Computed values

We ran BLYP on trigonal In3Cu2Co2Sb3 (indium copper cobalt antimonide) (space group #156) and found that its DOS within ~0.4 eV of EF is 0.507 states/eV per atom. When tetragonal Pd9AgSn2 intermetallic (space group #123) is calculated with r2SCAN meta-GGA, the DOS within ~0.4 eV of EF is 0.718 states/eV per atom. We ran r2SCAN meta-GGA on Li at the Al position in cubic manganese aluminum (space group #221) (1-in-16 replacement) and found that its DOS within ~0.4 eV of EF is 0.496 states/eV per atom, its spin polarization around the Fermi energy is -35.08 %, its net spin magnetisation per cell is 52.33 μB and its maximum site-projected spin moment is 3.455 μB. When Mo at the Ru position in tetragonal Ti4RuNi3 intermetallic (space group #123) (1-in-4 replacement) is calculated with SOGGA, the DOS within ~0.4 eV of EF is 1.180 states/eV per atom. We ran N12-SX on trigonal PdSeS (space group #156) and found that its DOS within ~0.4 eV of EF is 0.180 states/eV per atom. We ran optB88-vdW on W4Cr9 (space group R-3m) and found that its DOS within ~0.4 eV of EF is 1.150 states/eV per atom. When tetragonal Hf2Zr2MoWIr2 (space group #115) is calculated with HSE06 hybrid DFT, the DOS within ~0.4 eV of EF is 0.669 states/eV per atom and the HfZrMoIr–HfZrWIr mixing energy (F-43m endmembers as reference) is -0.794 meV/atom. We ran optB86b-vdW on tetragonal WMoRhAl5 intermetallic (space group #123) and found that its DOS within ~0.4 eV of EF is 0.669 states/eV per atom.